[SevenNet-l3i5+D3(BJ) (machine-learned potential)] HfS2O6 [P-3m1] (remark: without LO-TO splitting): highest zone-center phonon frequency = 1116 cm⁻¹